First-principles data

amorphous oxide of Ga and Zn in the atomic ratio 2:1, O atom (bonded to 2 Ga and 1 Zn; 2.70 Å from the defect) at interstitial H (charge -1; as H on metal; nearest metals Zn at 1.7 Å, Ga at 1.7 Å, Ga at 2.8 Å, Ga at 3.0 Å and Ga at 3.4 Å)
functional: DFT (r2SCAN)
remark: such values missed their lab check; a learned potential made the glass; usually not the lowest form at this charge
quadrupole coupling C_Q of ¹⁷O: 5.15 MHz
field-gradient asymmetry η: 0.24

amorphous oxide of In and Ga in the atomic ratio 1:5, O atom (bonded to 1 In and 2 Ga; 3.81 Å from the defect) at interstitial H (charge -1; as H on metal; nearest metals Ga at 1.5 Å, Ga at 2.2 Å, Ga at 2.6 Å, Ga at 3.2 Å and Ga at 3.3 Å)
functional: LAK on r2SCAN geometries
remark: such values missed their lab check; a learned potential made the glass; usually not the lowest form at this charge
quadrupole coupling C_Q of ¹⁷O: 3.68 MHz

amorphous In-Ga-Zn oxide (In:Ga:Zn = 10:1:1), O atom (bonded to 4 In at 2.05 to 2.29 Å), defect-free, quenched sample 6
functional: HSE06 on r2SCAN geometries
remark: such values missed their lab check; a learned potential made the glass
quadrupole coupling C_Q of ¹⁷O: 1.67 MHz

amorphous oxide with a metal composition of In:Ga:Zn = 2:1:3, O atom (bonded to 1 In and 2 Zn; 3.29 Å from the defect) at interstitial H (charge -1; as a hydroxyl; nearest metals Zn at 2.5 Å, Ga at 2.7 Å, Zn at 2.7 Å, In at 2.9 Å and In at 2.9 Å)
functional: HSE06 on r2SCAN geometries
remark: such values missed their lab check; a learned potential made the glass; it may ionize in a larger cell; metals trap two of the electrons, and in HSE06 such forms are almost never as stable as charge +1; includes a lasting rearrangement of the glass
quadrupole coupling C_Q of ¹⁷O: 3.45 MHz

amorphous oxide of Ga and Zn in the atomic ratio 5:1, O atom (bonded to 3 Ga; 2.38 Å from the defect) at interstitial H (charge -1; as H on metal; nearest metals Ga at 1.6 Å, Ga at 1.7 Å, Ga at 2.8 Å, Ga at 3.0 Å and Ga at 3.1 Å)
functional: HSE06 on r2SCAN geometries
remark: such values missed their lab check; a learned potential made the glass; usually not the lowest form at this charge
quadrupole coupling C_Q of ¹⁷O: 5.18 MHz

amorphous oxide of In and Zn in the atomic ratio 2:1, O atom (bonded to 2 In and 1 Zn; 3.63 Å from the defect) at interstitial H (charge -1; as a hydroxyl; nearest metals Zn at 2.5 Å, Zn at 2.7 Å, In at 2.7 Å, In at 3.0 Å and In at 3.0 Å)
functional: DFT (r2SCAN)
remark: such values missed their lab check; a learned potential made the glass; the structure isn't a minimum in HSE06; it may ionize in a larger cell; metals trap two of the electrons, and in HSE06 such forms are almost never as stable as charge +1; includes a lasting rearrangement of the glass
quadrupole coupling C_Q of ¹⁷O: 4.86 MHz
field-gradient asymmetry η: 0.76

amorphous In-Ga oxide (In:Ga = 2:1), O atom (bonded to 4 In at 2.17 to 2.29 Å), defect-free, quenched sample 7
functional: HSE06 on r2SCAN geometries
remark: such values missed their lab check; a learned potential made the glass
quadrupole coupling C_Q of ¹⁷O: -2.23 MHz

amorphous oxide with a metal composition of In:Ga:Zn = 3:2:1, O atom (bonded to 2 Ga and 1 Zn; 2.65 Å from the defect) at an O vacancy holding one H (charge -1; as H on metal; the missing O was bonded to 2 In, 1 Ga and 1 Zn; nearest metals Ga at 2.1 Å, In at 2.1 Å, Zn at 2.5 Å, In at 2.5 Å and In at 3.6 Å)
functional: HSE06 on r2SCAN geometries
remark: such values missed their lab check; a learned potential made the glass; metals trap two of the electrons, and in HSE06 such forms are almost never as stable as charge +1; includes a lasting rearrangement of the glass
quadrupole coupling C_Q of ¹⁷O: 3.43 MHz

amorphous oxide of Ga and Zn in the atomic ratio 1:1, O atom (bonded to 1 Ga and 3 Zn at 1.82 to 2.13 Å), defect-free, melt-quenched sample 6
functional: DFT (r2SCAN)
remark: such values missed their lab check; a learned potential made the glass
quadrupole coupling C_Q of ¹⁷O: 3.12 MHz
field-gradient asymmetry η: 0.84

amorphous In-Ga-Zn oxide (In:Ga:Zn = 2:3:1), O atom (bonded to 2 In and 2 Ga; 3.03 Å from the defect) at interstitial H (charge -1; as a hydroxyl; nearest metals Ga at 2.3 Å, Ga at 2.3 Å, Ga at 2.7 Å, In at 2.8 Å and In at 2.9 Å)
functional: LAK on r2SCAN geometries
remark: such values missed their lab check; a learned potential made the glass; metals trap two of the electrons, and in HSE06 such forms are almost never as stable as charge +1
quadrupole coupling C_Q of ¹⁷O: -1.76 MHz

amorphous oxide of Ga and Zn in the atomic ratio 1:2, O atom (bonded to 1 Ga and 3 Zn; 3.24 Å from the defect) at interstitial H (charge -1; as a hydroxyl; nearest metals Ga at 2.3 Å, Zn at 2.4 Å, Ga at 2.6 Å, Ga at 2.7 Å and Zn at 2.8 Å)
functional: DFT (r2SCAN)
remark: such values missed their lab check; a learned potential made the glass; it may ionize in a larger cell; metals trap two of the electrons, and in HSE06 such forms are almost never as stable as charge +1
quadrupole coupling C_Q of ¹⁷O: 2.79 MHz
field-gradient asymmetry η: 0.57

amorphous In-Ga-Zn oxide (In:Ga:Zn = 1:3:2), O atom (bonded to 1 In, 1 Ga and 1 Zn; 3.25 Å from the defect) at an O vacancy (charge +2; the missing O was bonded to 2 Ga; nearest metals Ga at 1.6 Å, Ga at 2.7 Å, Zn at 2.8 Å, Ga at 3.1 Å and In at 3.5 Å)
functional: HSE06 on r2SCAN geometries
remark: such values missed their lab check; a learned potential made the glass; includes a lasting rearrangement of the glass
quadrupole coupling C_Q of ¹⁷O: 4.80 MHz

amorphous oxide with a metal composition of In:Ga:Zn = 1:4:1, O atom (bonded to 3 Ga; 2.92 Å from the defect) at an O vacancy holding two H (charge 0; as two H on metals; the missing O was bonded to 1 In, 1 Ga and 1 Zn; nearest metals Ga at 1.7 Å, Zn at 2.1 Å, In at 2.3 Å, Ga at 3.3 Å and Ga at 3.7 Å)
functional: DFT (r2SCAN)
remark: such values missed their lab check; a learned potential made the glass
quadrupole coupling C_Q of ¹⁷O: 5.77 MHz
field-gradient asymmetry η: 0.09

amorphous oxide of In and Ga in the atomic ratio 1:2, O atom (bonded to 2 In and 1 Ga; 3.11 Å from the defect) at interstitial H (charge -1; as H on metal; nearest metals Ga at 1.6 Å, Ga at 1.8 Å, Ga at 2.9 Å, Ga at 3.1 Å and In at 3.2 Å)
functional: LAK on r2SCAN geometries
remark: such values missed their lab check; a learned potential made the glass; usually not the lowest form at this charge; includes a lasting rearrangement of the glass
quadrupole coupling C_Q of ¹⁷O: 4.52 MHz

low-density amorphous InGaZnO₄ (4.75 g/cm³), O atom (bonded to 1 In, 1 Ga and 1 Zn; 3.14 Å from the defect) at an O vacancy holding one H (charge +1; as H on metal; the missing O was bonded to 2 In and 1 Ga; nearest metals Ga at 1.7 Å, In at 2.2 Å, In at 2.3 Å, Ga at 3.0 Å and Zn at 3.1 Å)
functional: DFT (r2SCAN)
remark: such values missed their lab check; a learned potential made the glass
quadrupole coupling C_Q of ¹⁷O: -3.73 MHz
field-gradient asymmetry η: 0.42

amorphous oxide of Ga and Zn in the atomic ratio 1:5, O atom (bonded to 1 Ga and 2 Zn at 1.79 to 2.00 Å), defect-free, melt-quenched sample 4
functional: HSE06 on r2SCAN geometries
remark: such values missed their lab check; a learned potential made the glass
quadrupole coupling C_Q of ¹⁷O: 5.36 MHz